CsCl-type RuAl, Pt_Ru center by RPBE (remark: not checked against measurements) → isotropic elastic dipole (positive for lattice expansion) 1.3 eV
c-Si, vanadium interstitial, lowest-energy configuration for each charge state by r²SCAN (remark: the spin is unsure) → diagonal component of the isotropic elastic dipole tensor, P11 = P22 = P33 (charge state 0, positive for lattice expansion) 2.4 eV
3C-SiC in #216, W_Si center, lowest-energy configuration for each charge state by DD-r2SCAN (remark: not checked against measurements) → isotropic elastic dipole in charge state +2 with the Fermi level at the VBM (positive for lattice expansion) 8.1 eV
fcc Ni, Li_Ni center by PBEsol (remark: the same calculation in RPBE missed its lab check) → isotropic elastic dipole (positive for lattice expansion) -0.3 eV
Mg1 O1 in #225, Fe_Mg center, lowest-energy configuration for each charge state by r²SCAN (remark: the supercell may bias an open shell's anisotropy; not checked against measurements) → isotropic elastic dipole in charge state -1 with the Fermi level at the VBM (positive for lattice expansion) 4.9 eV
Ag in Fm-3m, Sc on Ag's site by PBEsol (remark: this method missed its lab check) → isotropic elastic dipole (positive for lattice expansion) 2.7 eV
Mo in Im-3m, Ag on Mo's site by PBEsol (remark: this method missed its lab check) → isotropic elastic dipole (positive for lattice expansion) 1.9 eV
rock-salt TiN in #225, Zn_Ti center by r²SCAN (remark: not checked against measurements) → isotropic elastic dipole (positive for lattice expansion) 1.5 eV
β-NiAl, Ir_Al center by RPBE (remark: not checked against measurements) → isotropic elastic dipole (positive for lattice expansion) 1.7 eV
fcc Pt, Ga_Pt center by PBEsol (remark: this method missed its lab check) → isotropic elastic dipole (positive for lattice expansion) -1.9 eV
diamond (C), N_C center, lowest-energy configuration for each charge state by r²SCAN → isotropic elastic dipole in charge state +1 with the Fermi level at the VBM (positive for lattice expansion) -0.5 eV